Simulation summary

With r²SCAN, we obtain for Cs2Pd3S4 (Fmmm) a clamped-ion dielectric permittivity ε(∞) of 6.04.
With r2SCAN+rVV10, we obtain for KNbB$_{2}$O$_{6}$ (Cc) an average volume per atom of 12.8 Å3/atom.